With PBE0-D3(BJ)//ωB97X-D3(BJ), we obtain for the vapor-phase protolysis SiH2(N(CH3)2)(OH) + H2O → SiH(N(CH3)2)(OH)2 + H2 a ΔH_r(T = 298 K) of -100.6 kJ mol⁻¹.
With r2SCAN on r2SCAN+rVV10 geometries, we obtain for a free-standing (001) film of 6 cation layers cut from monoclinic (P21/c) ZrO2 (2×1 cell, bare, doped with 2 Al for Zr and 1 O vacancy per 54 Å² cell, dopants in the second cation layer) (remark: not checked against measurements) an Al incorporation energy with corundum as the source and monoclinic ZrO2 as the sink of 0.702 eV per Al and a dopant-induced shift in the vacuum-level step ΔE_vac (dopant side minus far side) of 0.50 eV.
Calculations on a Si atom (in Cl3Si; bonded to 3 Cl, and to O of the surface) of reacted SiCl4 (split into Cl3Si (on O) and Cl (on Al)) on α-Al2O3(1-102) after hydroxylation, with 4.1 OH/nm² in terminal and 4.1 OH/nm² in bridging positions (adsorption density 0.82 nm⁻²) with PBEsol ΔSCF on r2SCAN+rVV10 geometries (remark: its lab check passed, but had no case like this; other products may be lower) yield a Si 2p3/2 binding energy (referenced to the vacuum level of the adsorbate-free surface, calibrated to one measured line) of 109.13 eV.
With r2SCAN+rVV10, we obtain for the reaction Y(hfac)2* + F* → YF(hfac)2(g) at the added Y atom (originally bonded to 6 F) on YF3(010) with one added YF3 unit (1.66 nm² cell) (remark: not checked against measurements) an etch product desorption energy of 2.91 eV.
Calculations on the Cu-B pair (Cu on Ru's site and interstitial B) in Ru (P63/mmc) (96-site supercell, 4.49 Å apart, sharing 1 host neighbour, B beside 6 Ru) with DFT-r2SCAN yield a V_rel(pair) − ΣV_rel(isolated defects) of -0.2 Å3, a maximum host-atom displacement of 0.15 Å, a Bader charge on Cu of 0.06 e, a shortest Cu-Ru interatomic distance of 2.56 Å, a Cu off-site displacement of 0.06 Å and a Bader charge on B of -0.03 e.
With HSE06 (relaxed in HSE06), we obtain for a single N2 molecule in an interstitial position in low-density (5.24 g/cm³) amorphous InGaZnO4 (averaged over sites lining the voids) (remark: a learned potential made the glass; not checked against measurements; a lower hop is often missed; one hop doesn't show how mobile it is; the sites that gave a value needn't be typical) a lowest single-hop migration barrier of N2 in charge state 0 of 1.84 eV.
Calculations on a Zn atom (neighbours O at 2.01, 2.08, 2.11, 2.13, 2.18 and 2.43 Å; nearest metal Ga at 2.77 Å; 3.75 Å from the defect) at an O vacancy (charge +2; the missing O was bonded to 3 In; nearest metals In at 2.5 Å, In at 2.6 Å, In at 3.0 Å, Zn at 3.2 Å and Zn at 3.4 Å) in amorphous InGaZnO_x (In/Ga/Zn molar ratio 3/1/2) with DFT-r2SCAN (remark: such values missed their lab check; a learned potential made the glass) yield a ⁶⁷Zn NQCC (C_Q) of 14.4 MHz and an asymmetry parameter η of the electric field gradient tensor of 0.63.
With binary-encounter-Bethe (BEB) theory on G0W0 levels//ωB97X-D3(BJ), we obtain for gaseous Ta(NH2)3 (name: triamidotantalum) (remark: not checked against measurements) an electron-impact ionization rate constant (Maxwellian EEDF, T_e = 2 eV) of 3.4e-15 m³/s, an electron-impact ionization rate constant (Maxwellian EEDF, T_e = 3 eV) of 1.3e-14 m³/s, an electron-impact ionization rate constant (Maxwellian EEDF, T_e = 5 eV) of 4.5e-14 m³/s and an electron-impact ionization rate constant (Maxwellian EEDF, T_e = 10 eV) of 1.5e-13 m³/s.
With DFT-r2SCAN, we obtain for brittle cleavage along a (100) sheet of Ge solutes occupying Cu lattice sites in cubic copper (Cu) (Fm-3m) (3.92 Ge atoms/nm² (1 per 4 primitive surface cells), charge-neutral supercell, cleaved between atomic layers 1.79 Å apart, Ge on the relaxed cleavage surface) a WF (of the face with Ge) of 4.53 eV.
Calculations on a Si atom (bonded to 4 Cl) of intact adsorbed SiCl4 on bare β-Si3N4(10-10) (coverage 0.76 per nm²) with PBEsol ΔSCF on r2SCAN+rVV10 geometries (remark: its lab check passed, but had no case like this; at best metastable, as a reacted form is lower; less sure, as electrons probably drifted into a level that the hole pulls down) yield a Si 2p3/2 binding energy (referenced to the vacuum level of the adsorbate-free surface, calibrated to one measured line) of 109.88 eV and a binding energy offset of the silicon 2p3/2 photoemission peak from the substrate's own peak of 2.60 eV.
Calculations on diffusion of the pair of substitutional S and a vacancy on Al sites along the coincidence interface of Al3Sc(111) with Ru(0001) (matched at 3:13 surface cells, rotated by 16.1°, Ru strained by 2.7% and 2.7%) with DFT-r2SCAN (remark: this method missed its lab check; an idealized interface) yield a defect segregation energy, E_seg, from the Al3Sc bulk to the boundary (negative for attraction) of -1.10 eV.
With ωB97M-V//ωB97X-D3(BJ), we obtain for the vapor-phase abstraction reaction of Al(CH3)2Cl with oxygen atoms producing Al(CH2)(CH3)Cl and OH an Eckart tunnelling factor κ at 100 °C for the highest TS of 1, an Eckart tunnelling factor κ at 200 °C for the highest TS of 1, an Eckart tunnelling factor κ at 300 °C for the highest TS of 1 and an Eckart tunnelling factor κ at 400 °C for the highest TS of 1.
With HISS, we obtain for an In dangling bond (backed by two P and one O) with Si in place of the In near the interface of Al2O3 on In-terminated InP(001) (0.3 Å into the InP from interface 2, the lower cation-terminated (001) face of InP against Al2O3) (remark: one site in one model; the defect moves or rebonds away from this site; the same calculation in HSE06 missed its lab check) a +2/+1 trap level above the InP valence band edge of 1.15 eV.
With rev-vdW-DF2, we obtain for rhombohedral antimony telluride (Sb2Te3) (R-3m) (tetradymite structure, shear strain on (0001) toward [2-1-10] with the other five stress components relaxed) (remark: the same calculation in r2SCAN+rVV10 missed its lab check) a τ_ideal (true shear stress, first peak) of 0.72 GPa.
Calculations on a single Ag adatom on monolayer WS2 under 3% of biaxial tension with r2SCAN+rVV10 yield a shortest adatom–S bond length at the global-minimum site of 2.77 Å, a height above the topmost atom of the clean surface at the most stable adsorption site of 2.05 Å, a Bader partial charge at the energetically preferred site of 0.22 e and an abs(m_s) of the adatom from Hirshfeld partitioning, lowest-energy adsorption site of 0.50 Bohr magnetons.
With DFT-r2SCAN, we obtain for cubic hafnium nitride (HfN) (Fm-3m) (under uniaxial tension along [111], all other stress components relaxed) a true tensile stress σ at ε = 1% of 3.44 GPa, a true tensile stress σ at ε = 2.5% of 8.46 GPa, a true tensile stress σ at ε = 5% of 16.3 GPa, a true tensile stress σ at ε = 7.5% of 24.1 GPa, a true tensile stress σ at ε = 10% of 32.0 GPa and a true tensile stress σ at ε = 12.5% of 39.9 GPa.
With r2SCAN-D4//ωB97X-D3(BJ), we obtain for the gas-phase oxidative addition CoCp(CO) + HBr → CoHCpBr(CO) (remark: the same calculation in ωB97M-V missed its lab check on transition metals' reaction enthalpies; a species has a lower, rearranged form) a ΔH_r(T = 298 K) of -117.9 kJ mol⁻¹.
Calculations on a nickel interstitial defect (Ni_{i}) in monoclinic hafnium oxide (P21/c) (total magnetic moment 1 μB for q = +1 and 0 μB for q = 0) with DFT-HSE06 yield a generalized coordinate change ΔQ, charge states +1/0 of 10.22 amu^½ Å and a ΔR_max between charge states +1 and 0 of 1.20 Å.
Calculations on an iron–calcium defect pair (Fe_{Ga}–Ca_{Ga}) in gallium nitride (GaN) (charge 0, spin 2, about Cs symmetry, nucleus: Fe with 4 N at 1.82 to 1.95 Å, part of the defect and with the most spin) with PBEsol on HSE06 geometries yield a Voronoi spin population of the atom of 3.112 electrons.
Calculations on an O atom (neighbours In at 2.07 Å (which has 5 O), In at 2.08 Å (5 O), In at 2.17 Å (6 O); 2.62 Å from the defect) at an O vacancy (charge 0; the missing O was bonded to 3 In and 1 Zn; nearest metals In at 2.1 Å, In at 2.1 Å, Zn at 2.6 Å, In at 2.9 Å and Zn at 3.7 Å) in amorphous InGaZnO_x (In/Ga/Zn molar ratio 10/1/1) with DFT-r2SCAN (remark: such values missed their lab check; a learned potential made the glass; the sign means little, as η is near 1) yield a NQCC C_Q for ¹⁷O of -3.94 MHz and an asymmetry parameter η of the electric field gradient tensor of 0.89.
Calculations on the reaction Rh(acac)(cod)* → Rh(acac)* + cod* on Rh(211) precovered with 1.1 acac per nm² (1.78 nm² cell, acac: acetylacetonate, cod: 1,5-cyclooctadiene) with rev-vdW-DF2 (remark: this method missed its lab check on clean surfaces' barriers; the barrier may be far too high, as the path may not begin at the reactant's lowest pose; close to its periodic image, so may depend on the cell's size; the clean surface was searched harder than the layer; DFT didn't follow the whole path) yield a change in transition-state energy from the clean surface, with both energies relative to the gas of 0.56 eV.
With DFT-r2SCAN, we obtain for a (10-10)-oriented surface of hexagonal cadmium (Cd) (P63/mmc) (15.4 Å slab model terminated at a 1.71 Å interplanar gap, reconstruction in a 2.96 Å by 11.61 Å lateral cell, Cd lying 0.23 Å inward of the highest surface atom) (remark: may depend on the slab's thickness) a Bader charge of 0.03 e and a nearest-neighbor Cd-Cd distance of 2.922 Å.
Calculations on the reaction Co(Me-amd)2* → Co(CH3NC(CH3)NCH2)(Me-amd)* + H* on Co/Si-terminated CoSi(100) precovered with 2.6 Me-amd per nm² (1.56 nm² cell, Me-amd: N,N'-dimethylacetamidinate) with r2SCAN+rVV10//rev-vdW-DF2 (remark: the same calculation in rev-vdW-DF2 missed its lab check on clean surfaces' barriers; the surface itself rearranges; the energy of spin polarization is rev-vdW-DF2's; the layer rearranges into a higher form than its reference, and a lower one may exist; the clean surface was searched harder than the layer; the slab's lower magnetic state isn't used; may be bound too weakly, as this method favours another spin; it binds differently on the clean surface) yield a change in transition-state energy from the clean surface, with both energies relative to the gas of 3.80 eV.
With r2SCAN on HSE06 geometries, we obtain for a tin–magnesium defect pair (Sn_{Zn}–Mg_{Zn}) in zinc oxide (ZnO) (charge +1, spin 1/2, about Cs symmetry, nucleus: O with 4 Zn at 1.96 to 1.99 Å, 3.79 Å from the atom with the most spin) (remark: probably depends on the cell's size) an electric quadrupole interaction constant eQV_zz/h of O-17 of -0.35 MHz and a Voronoi spin population of the atom of 0.008 electrons.
With ωB97M-V/SMD//B3LYP-D4, we obtain for the aqueous cleavage of the Zr-O bond of Zr(OH)3-OSi(OH)3 (a cluster model of a silicate of Zr) by F⁻ (3 further explicit waters, etchant at 1 mol/L, a path on which the metal first binds the new group) (remark: this method missed its lab check; includes the metal's uptake of water; the metal may hold too few waters; forms with a further bridge, which can be much lower, were left out) a G(product complex) − G(separated reactants) at 25 °C of -40.3 kJ mol⁻¹.
Calculations on an O atom (bonded to C; O-C 1.15 Å) of intact adsorbed Mo(CO)6 on bare hexagonal La2O3(0001) surface (adsorption density 0.83 nm⁻²) with r2SCAN ΔSCF on r2SCAN+rVV10 geometries (remark: its lab check passed, but had no case like this; a bond of the surface opens; a little less sure, as it converged slowly) yield an O 1s binding energy (referenced to the vacuum level of the adsorbate-free surface, calibrated to one measured line) of 537.37 eV.
With binary-encounter-Bethe (BEB) theory on G0W0 levels//ωB97X-D3(BJ), we obtain for gaseous Si(OH)3(OMe) (name: trihydroxy(methoxy)silane) (remark: this method missed its lab check) a peak electron-impact total ionization cross section (TICS) of 13.1 Å².
With r2SCAN on HSE06 geometries, we obtain for a tin atom occupying a hafnium lattice site (Sn_{Hf}) in tetragonal hafnium silicate (HfSiO4) (I41/amd) (charge -1, spin 1/2, about D2d symmetry, nucleus: O with 1 Si at 1.62 Å and 2 Hf at 2.08 to 2.32 Å, 4.59 Å from the atom with the most spin, mean of 4 alike) (remark: this charge is never the stable one; in a test radical the isotropic part was over 25% off the all-electron value) an isotropic ¹⁷O hyperfine constant A_iso of -10.7 MHz and a ¹⁷O dipolar hyperfine coupling T (A∥ = a_iso + 2T) of -1.39 MHz.
With DFT-r2SCAN, we obtain for an O atom (bonded to 3 Ga; 2.83 Å from the defect) at an O vacancy (charge 0; the missing O was bonded to 3 Ga; nearest metals Ga at 1.6 Å, Ga at 1.7 Å, Ga at 2.3 Å, Ga at 3.2 Å and Ga at 3.3 Å) in amorphous gallium-zinc oxide (5:1 Ga:Zn) (remark: not checked against measurements; a learned potential made the glass; includes a lasting rearrangement of the glass; with the core hole its sign may differ) an initial-state oxygen 1s core-electron binding energy minus its mean value in the film without defects of 0.34 eV and an initial-state oxygen 1s core-electron binding energy minus that of the same atom without the defect of -0.06 eV.
With DFT-r2SCAN, we obtain for an O atom (bonded to 3 In and 1 Ga; 2.40 Å from the defect) at interstitial H (charge -1; as H on metal; nearest metals Ga at 1.7 Å, In at 1.9 Å, Ga at 3.0 Å, In at 3.2 Å and In at 3.4 Å) in amorphous indium-gallium oxide (2:1 In:Ga) (remark: not checked against measurements; a learned potential made the glass; the structure isn't a minimum in HSE06; usually not the lowest form at this charge; without the cell's charged background, about 0.2 eV higher per unit of positive charge; with the core hole its sign may differ) an initial-state oxygen 1s core-electron binding energy minus its mean value in the film without defects of 0.07 eV and an initial-state oxygen 1s core-electron binding energy minus that of the same atom without the defect of -0.43 eV.
Calculations on an N atom (bonded to 2 H and N) of intact adsorbed N2H4 on bare Al(111) slab (adsorption density 0.91 nm⁻²) with r2SCAN ΔSCF on r2SCAN+rVV10 geometries (remark: not checked against measurements) yield a work-function-corrected N 1s BE shift (adsorbate-free surface Φ added) relative to N bonded to 2 H and N in gas-phase N2H4 of -1.58 eV, a nitrogen 1s binding energy shift excluding final-state relaxation (measured from N with 2 H and one N as bonded neighbours in N2H4 vapour, aligned to the vacuum level by adding the adsorbate-free work function) of 1.57 eV and a core-hole relaxation part of the work-function-corrected ΔE_B(N 1s) w.r.t. N attached to 2 H and N in gas-phase N2H4 (adsorbate-free surface's φ added) of -3.15 eV.
With r2SCAN on r2SCAN+rVV10 geometries, we obtain for one N2 molecule in non-crystalline CaMgSi2O6 (most favorable site in one cell, center to nearest glass atom 1.94 Å before insertion, shortest contact after insertion 2.33 Å for N–Mg) (remark: not checked against measurements; a learned potential made the glass; bonds of the glass change) a gas insertion energy E_ins (w.r.t. the free gas, negative for binding) of 0.87 eV.